Calculated properties

methylated amorphous SiO$_{2}$ as a model for SiOCH, with 2.8 Si–CH$_{3}$ nm⁻² and 1.4 OH nm⁻², reaction O-H* + Ir(acac)3 → O-Ir(acac)2* + Hacac (Ir(acac)3 = tris(acetylacetonato)iridium) at a full inhibitor layer of (dimethylamino)trimethylsilane (bound by SiMe3(NMe2) + H* → SiC3H9* + C2H7N; 0.7 per nm²), slab cell with a surface area of 1.45 nm² | optB88-vdW//r2SCAN+rVV10 (remark: not checked against measurements; one patch of a glass that a learned potential made; the slab may have a lower form) | E$_{TS}$ relative to the separated reactants 1.03 eV | adsorbed-product state energy with respect to the isolated reactants 0.21 eV | ΔE, separated reactants → separated products 2.10 eV
bare Cu(111), reaction HfCp(NMe2)3 → C11H22HfN3* + H* (by C-H scission; HfCp(NMe2)3 = (cyclopentadienyl)tris(dimethylamido)hafnium) at a full inhibitor layer of butylphosphonic acid (bound by BuPO3H2 → PC4H10O3* + ½ H2; 5.4 per nm²), less one molecule per cell,, 1.48 nm² cell | rev-vdW-DF2//r2SCAN+rVV10 (remark: not checked against measurements; a surface atom is drawn up, over an unknown barrier; from a constrained structure, not a true saddle; the inhibitors move aside, over an unknown barrier; the reference layer relaxed to a lower form) | E$_{TS}$ relative to the separated reactants 2.48 eV | activation energy E$_{a}$ referenced to the adsorbed state 2.97 eV | ΔE$_{TS}$ = E$_{TS}$(with inhibitor) − E$_{TS}$(without inhibitor), best site on each surface 2.82 eV
amorphous HfO2 with 6.7 OH per nm², reaction O-H* + MoCl5 → O-MoCl4* + HCl at a full inhibitor layer of aniline (bound by aniline + OH* → C6H6N* + H2O; 4.2 per nm²), 1.19 nm² cell | HSE06-D3(BJ)//r2SCAN+rVV10 (remark: not checked against measurements; one patch of a glass that a learned potential made) | E$_{TS}$ relative to the separated reactants 1.34 eV | ΔE$_{TS}$ = E$_{TS}$(with inhibitor) − E$_{TS}$(without inhibitor), best site on each surface 3.70 eV | adsorbed-product state energy with respect to the isolated reactants -0.14 eV | ΔE, separated reactants → separated products 0.29 eV
β-Si$_{3}$N$_{4}$(0001) slab carrying 6.0 OH and 6.0 NH surface groups per nm², reaction Ru(tmm)(CO)3 → Ru(tmm)(CO)2* + CO (Ru(tmm)(CO)3 = tricarbonyl(trimethylenemethane)ruthenium) at a full inhibitor layer of bis(dimethylamino)dimethylsilane (bound by SiMe2(NMe2)2 + H* → SiC4H12N* + C2H7N; 2.0 per nm²), less one molecule per cell,, slab cell with a surface area of 1.50 nm² | optB88-vdW//r2SCAN+rVV10 (remark: not checked against measurements; the reference layer relaxed to a lower form; the slab has a lower form) | E$_{TS}$ relative to the separated reactants 0.68 eV | activation energy E$_{a}$ referenced to the adsorbed state 1.60 eV | ΔE$_{TS}$ = E$_{TS}$(with inhibitor) − E$_{TS}$(without inhibitor), best site on each surface -0.26 eV | adsorbed-product state energy with respect to the isolated reactants 0.49 eV | ΔE, separated reactants → separated products 0.50 eV
amorphous WO3 with 4.1 OH per nm² (a model of tungsten's native oxide), carrying the product of Mo(CO)6 → Mo(CO)5* + CO, reaction Mo(CO)5* + H2 → Mo(CO)4(H2)* + CO, slab cell with a surface area of 1.46 nm² | rev-vdW-DF2//r2SCAN+rVV10 (remark: not checked against measurements; one patch of a glass that a learned potential made; the ligand could probably leave far faster unaided; the precursor's own reaction is doubtful; the reference surface relaxed to a lower form; the saddle may be that of another motion) | E$_{TS}$ relative to the separated reactants 1.22 eV
a-Al$_{2}$O$_{3}$ with a surface OH coverage of 7.2 per nm², reaction O-H* + Si3H8 → O-SiH(SiH3)2* + H2, slab cell with a surface area of 1.11 nm² | ωB97M-V//r2SCAN+rVV10 (remark: r2SCAN+rVV10 missed its lab check on barriers; a higher saddle may lie on the way; one patch of a glass that a learned potential made; other bonds change too; the slab has a lower form) | E$_{TS}$ relative to the separated reactants 0.30 eV
bare Ru(0001), reaction [C2H5O]* + RuCp2 → C5H5* + [C2H5O]Ru(C5H5) (RuCp2 = bis(cyclopentadienyl)ruthenium) at a full inhibitor layer of ethanol (bound by EtOH → C2H5O* + ½ H2; 5.7 per nm²), 1.57 nm² cell | r2SCAN+rVV10 (remark: not checked against measurements; a lower path may exist; from a constrained structure, not a true saddle) | E$_{TS}$ relative to the separated reactants 3.01 eV
bare W(110), reaction [C5H4N]* + Hf(MeCp)2Me(OMe) → Me* + [C5H4N]Hf(MeCp)2(OMe)* (Hf(MeCp)2Me(OMe) = methoxo(methyl)bis(methylcyclopentadienyl)hafnium) at a full inhibitor layer of pyridine (bound by pyridine → C5H4N* + ½ H2; 4.7 per nm²), less one molecule per cell,, 1.48 nm² cell | rev-vdW-DF2//r2SCAN+rVV10 (remark: not checked against measurements; the top may be a constrained point on the way into the layer) | E$_{TS}$ relative to the separated reactants 0.28 eV
Mo(110) (clean surface), reaction MoO2Cl2 → MoO2Cl* + Cl* at a full inhibitor layer of trimethoxy(propyl)silane (bound by Si(nPr)(OMe)3 → SiC5H13O2* + CH2O* + ½ H2; 2.0 per nm²), less one molecule per cell,, slab cell with a surface area of 1.54 nm² | r2SCAN+rVV10 (remark: not checked against measurements; an unconfirmed saddle) | E$_{TS}$ relative to the separated reactants -5.15 eV | activation energy E$_{a}$ referenced to the adsorbed state 0.26 eV
clean (100) surface of TiN, reaction MoO2Cl2 → MoO2Cl* + Cl* at a full inhibitor layer of ethanethiol (bound by EtSH → C2H5S* + ½ H2; 5.0 per nm²), less one molecule per cell,, slab cell with a surface area of 1.78 nm² | optB88-vdW//r2SCAN+rVV10 (remark: not checked against measurements; from a constrained structure, not a true saddle; the inhibitors move aside, over an unknown barrier) | E$_{TS}$ relative to the separated reactants -2.00 eV | ΔE$_{TS}$ = E$_{TS}$(with inhibitor) − E$_{TS}$(without inhibitor), best site on each surface 1.48 eV
Si-rich hydrogenated amorphous silicon nitride (a-SiN:H, 13 at.% H, Si$_{52}$N$_{56}$H$_{16}$ supercell), reaction Si-N + NH3 → Si-NH2 + H-N of one molecule with one Si-N bond, at one 1.83 Å bond picked for a low product, with the attacked Si bonded to 3 N and 1 Si, and the leaving N to 3 Si at angles of 114° and 125° to the bond | PBE0-D3(BJ) on r2SCAN+rVV10 geometries (remark: barely checked against measurements; the glass is a bond-switching model; probably about 0.2 eV too low, to judge by coupled cluster on molecules) | ΔE‡ (relative to the separated gas molecule and glass) 0.44 eV | E$_{TS}$ − E(lowest state of the molecule beside the bond) 1.16 eV
a-Si$_{2}$N$_{2}$O (NH$_{2}$: 1.7 nm⁻², OH: 3.4 nm⁻², NH: 3.4 nm⁻²), reaction MoF6 → MoF5* + F* (opening one of the surface's Si-N bonds), slab cell with a surface area of 1.18 nm² | optB88-vdW//r2SCAN+rVV10 (remark: r2SCAN+rVV10 missed its lab check on barriers; a higher saddle may lie on the way; its edge-sharing tetrahedra may be unusually reactive; one patch of a glass that a learned potential made; the slab has a lower form) | E$_{TS}$ relative to the separated reactants 0.33 eV